DFT results

At the HSE level, Rb$_4$SiS$_4$ (P4$_2$/nmc) shows a computed bandgap of 3.85 eV.